Computed values

With rev-vdW-DF2, we obtain for a bilayer of α-In2Se3-type In2Te3 (fourfold side down) on α-In2Se3-type In2Te3 (fourfold side up) in AcBbA BaAcB stacking (sites lettered from the bottom, anions in capitals) (remark: not checked against measurements) a LB mode frequency (rigid-layer approximation) of 18.5 cm-1.